formula; system; functional; remark; Gibbs energy of the first transition state relative to the separated reactants (Al-O forms and H transfer, 25 °C) [kJ/mol]; Gibbs energy of the second transition state relative to the separated reactants (3 H transfers, 25 °C) [kJ/mol]; Gibbs energy of the fourth transition state relative to the separated reactants (Al-P breaks, 25 °C) [kJ/mol]
Al-P bond breaking by H3PO4(aq) in AlP modeled as an Al(OH)2(H2O)-PH2 cluster; plus 3 explicit H2O, etchant conc. 1 M, route beginning with attachment of the incoming group to the metal; LC-ωPBE-D3(BJ)/SMD//B3LYP-D4; "this method missed its lab check; in ωB97M-V/SMD it lies below a neighboring minimum, so is no barrier from that side; includes the metal's uptake of water; the metal may hold too few waters"; -3.4; -3.7; -95.4